{"formula": "TiNbCN", "sg": "#187", "case": "neutral nitrogen vacancy defect (Vac(N)) (next to 1 Nb and 4 Ti), 36-atom cell", "xc": "DFT (r2SCAN)", "mean outward relaxation of the nearest neighbours around the defect [Å]": 0.082, "largest atomic shift in the host crystal [Å]": 0.088}
{"formula": "CoNi2Si6", "sg": "P-3m1", "case": "Au substituting for Co, 1 in 4", "xc": "DFT (LDA)", "remark": "doubtful: it includes the strain energy of another functional's geometry", "energy of substitution [eV]": 3.32}
{"formula": "ZnSiCS", "case": "(11-20)-oriented film, about 8 Å thick (on the ordered crystal's own axes), with O for the outermost S", "xc": "DFT (PBE)", "ionization potential (IP) [eV]": 4.49}
{"formula": "ordered CoGe0.5Si0.5(001)", "sg": "#4", "case": "9.1 Å film", "xc": "DFT (PBE)", "E_vac − EF [eV]": 4.48}
{"formula": "BiSeCl(001)", "sg": "#62", "case": "15.6 Å film", "xc": "DFT (LDA)", "remark": "doubtful: it includes the strain energy of another functional's geometry", "specific surface energy [J m-2]": 0.13}
{"formula": "In7Te10", "sg": "R32", "case": "Sb substituting for Te (site 2 of 5), 1 in 20", "xc": "DFT (PBEsol)", "remark": "doubtful", "energy of substitution [eV]": 0.75}
{"formula": "GeSi3C3Sn", "sg": "P3m1", "case": "(11-20) surface, 6.8 Å film", "xc": "PET-OMat-S (machine-learned potential)", "specific surface energy [J m-2]": 0.99}
{"formula": "SiO2", "sg": "#33", "xc": "DFT (PBE)", "remark": "doubtful: it includes the strain energy of another functional's geometry", "formation energy from the elements [eV/atom]": -2.81, "measured": "SiO2 (α-quartz): formation enthalpy = -910.7 kJ/mol, or -3.146 eV/atom (298 K, assessed for consistency with phase equilibria)"}